First-principles data

| Crystal | Symmetry | Case | Theory | Remark | Result | experiment |
|---|---|---|---|---|---|---|
| Sr2HfZrO6 | P21/c | - | MACE-MPA-0 (machine-learned potential) | - | enthalpy of formation -3.5 eV per atom | - |
| Ni2Cu3(001) surface | C2/m, no. 12 | thickness t = 4.0 Å | GGA-PBE | doubtful | DOS within ~0.2 eV of E_F 1.538 states/eV per atom | - |
| Ta3Si5Ge | C2, no. 5 | - | r²SCAN | doubtful: it includes the strain energy of another functional's geometry | enthalpy of formation -0.4 eV per atom | - |
| Ti2ReRu | Fm-3m, no. 225 | W substituting for Re, 1 of 8 replaced | optB88-vdW | - | DOS within ~0.4 eV of E_F 0.688 states/eV per atom | - |
| zinc-blende GaP | F-43m | (110) surface, 7.8 Å film | GGA-PBE | - | mean nearest-neighbor separation 2.359 angstrom; extent of the slab's atomic coordinates along the surface normal 6.282 angstrom; min. internuclear distance 2.347 angstrom | - |
| tetragonal rutile SnO2 | - | - | GGA-PBE | - | calculated bandgap energy 0.7 eV | band gap = 3.5 eV (n-type electrode) |
| GeSi13 | R3m, no. 160 | neutral vacant Si site (site 3 of 13), 42 atoms/cell | GGA-PBE | doubtful | net magnetic moment of the simulation cell (spin only) 0.120 μB; largest single-site spin moment (m_max) 0.013 μB | - |
| Al2Cu | P-3m1, no. 164 | Zn substituting for Al, doped with 12.5% zinc | GGA-PBEsol | - | DOS within ~0.4 eV of E_F 0.287 states/eV per atom | - |
| Sc2Al(10-10) surface | P6_3/mmc, no. 194 | thickness t = 8.4 Å | r²SCAN | - | γ_surf 1.5 J/m^2 | - |
| Sn8Ge4Pb3Si | P3m1, no. 156 | - | PET-OMAD-S (machine-learned potential) | - | volume per atom 32 A^3/atom | - |
| Sc4InN5(100) surface | C2/m, no. 12 | thickness t = 13.8 Å | PET-OMAD-S (machine-learned potential) | - | γ_surf 3.2 J/m^2 | - |
| La2SO6 | C2/c, no. 15 | - | GGA-PBEsol | - | enthalpy of formation -2.8 eV per atom | - |
| PtPdGe2(010) surface | Pmn2_1, no. 31 | thickness t = 17.4 Å | GGA-PBE | - | mean nearest-neighbor separation 2.515 angstrom; extent of the slab's atomic coordinates along the surface normal 16.58 angstrom; min. internuclear distance 2.491 angstrom | - |
| 1T-TiS2 | - | (0001) biaxial strain, ε_∥ = +1.5% | vdW-DF-cx | - | DOS within ~0.4 eV of E_F 0.203 states/eV per atom | - |
| Ge2Si5 | P1, no. 1 | neutral vacant Si site (site 1 of 10), supercell of 28 atoms, under silicon-rich conditions | PET-OMat-S (machine-learned potential) | - | formation energy E_f 3.1 eV | - |
| LaZn3Pt2 | P6/mmm | - | GGA-PBEsol | - | D_calc 11.34 g/cm3; mean nearest-neighbor separation 2.705 angstrom; a 5.388 angstrom; lattice constant c 4.225 angstrom; avg. distance from Zn to its 6 NNs 2.647 angstrom; avg. distance from Pt to its 6 NNs 2.623 angstrom | - |